Formula  Space group  Case  Method  Lattice thermal conductivity along the a axis within a single 100 nm grain [W m⁻¹ K⁻¹]  b-axis κph within one 100 nm crystallite [W m⁻¹ K⁻¹]  Phonon thermal conductivity in the c direction inside one 100 nm grain [W m⁻¹ K⁻¹]
monoclinic MnAs2S4  C2/m  at 300 K  r²SCAN+rVV10  1.4  3.5  0.68
olivine MnFeSiO4  -  at 600 K  r²SCAN+U  1.3  2.5  2.3
orthorhombic InAsSe  Pnma  at 300 K  r²SCAN+rVV10  2.3  6.7  0.59
rhombohedral BaMg2(AsO4)2  R-3  at 300 K  DFT (r2SCAN)  3.5  3.5  1.2